Calculated properties

With HSE06, we obtain for the point defect N(B) in Ga₇BN₈ (space group Cm, #8) an E(+2/+1) - E_VBM of 0.84 eV, an E_CBM - E(+2/+1) of 2.59 eV, an E(+1/0) - E_VBM of 1.19 eV, an E_CBM - E(+1/0) of 2.23 eV, an E(0/−1) - E_VBM of 2.07 eV and an E_CBM - E(0/−1) of 1.35 eV.